## BaGeSi$_3$O$_9$ (P$\bar{6}$c2)
GGA-PBEsol results
net spin moment: 0.0 μ_B/atom

## sodalite-type Cd$_4$Al$_6$O$_{12}$Te
r²SCAN results
net spin moment: 0.0 μ_B/atom